Task: estimate the DFT-PBE result for the chalcopyrite copper indium telluride (110) surface (thickness t = 8.9 Å).
Answer: ionization potential (IP) 4.73 eV

Q: What does PBE+D3(BJ) give for Te substituting for Se in trigonal Se (P3221) (3.7% Te)?
A: The unit-cell parameter a is 4.066 Å, the unit-cell edge length c is 5.159 Å, the mean dopant-site bond length (CN = 2) is 2.623 Å and the ΔV/V (per-atom volumes) is 1.464 %.